formula; case; theory; result
MoS2; sheet, +1% uniaxial strain along a shortest lattice vector; non-SCC DFTB+LJ (tight binding); "hole mass (harmonic mean over directions) 0.672 m_e; energy relative to the unstrained cell 1.334 meV/atom; uniaxial stress, positive in tension 1.378 N/m"
Ge2S5SbSc; isolated sheet, ε_biax = +1.5% in plane; GGA-PBE; "energy relative to the unstrained cell 3.258 meV/atom; mean in-plane stress, positive in tension 2.647 N/m"